Crystal, Symmetry, Method, Remark, Energy of mixing from InNbO4 and ScNbO4 in the P2/c structure [meV/atom]
monoclinic Nb2InScO8, P2, HSE06, doubtful: it includes the strain energy of another functional's geometry, 3.362